Calculated properties

crystal, system, functional, d(H–F) for the bond formed by the reaction [angstrom], Mayer bond order (MBO) of the H–F bond created during the reaction
entrance-channel complex of the gas-phase IrClF5 + HCl → IrCl2F4 + HF protolysis, quartet state, ωB97X-D3(BJ), 1.07, 0.57
exit-channel complex of the protolysis Rh(CH3O)2F4(g) + CH3OH(g) → Rh(CH3O)3F3(g) + HF(g), quartet state, ωB97X-D3(BJ), 0.97, 0.84